Computed values

## L10 NiFe (space group P4/mmm)
r2SCAN+rVV10 results
computed E_gap: 0.00 eV

## Sb₄Ta₂O₁₁ (space group #2), -1.5% equibiaxial strain in (001)
HSE results
computed E_gap: 3.68 eV